{"formula": "clean Si(001)-2×1 with +3.0% in-plane biaxial strain", "case": "reaction Si2H6(g) → Si2H5* + H* (dissociative adsorption) at the two atoms of one dimer (bare Si and bare Si), 2.51 nm² cell", "xc": "HSE06-D3(BJ)//r²SCAN+rVV10", "remark": "r2SCAN+rVV10 missed its lab check on barriers", "activation barrier (from the adsorbed state) [eV]": 0.18, "transition-state energy (relative to the separated reactants) [eV]": -0.63, "reverse barrier [eV]": 2.09, "overall barrier (largest rise from any state to a later one) [eV]": 0.18}
{"formula": "a-SiO2 with a surface Si-CH3 concentration of 4.1 × 10¹⁴ cm⁻²", "case": "etch step (*O)3Si(CH3) + HF(g) + H2O(g) → (*O)3SiF + CH4(g) + H2O(g) (HF replacing CH3, with H2O as the proton's relay), at the Si that starts bonded to O at 1.61, O at 1.64, O at 1.66 and C at 1.84 Å, whose 1.84 Å bond breaks, 1.45 nm² cell", "xc": "RPBE//r²SCAN+rVV10", "remark": "r2SCAN+rVV10 missed its lab check on barriers; a lower path may exist; may include the release of crowding strain; one patch of a glass that a learned potential made; one site of one small amorphous model", "activation barrier (from the adsorbed state) [eV]": 2.17, "transition-state energy (relative to the separated reactants) [eV]": 2.19, "reverse barrier (from the adsorbed products) [eV]": 3.80}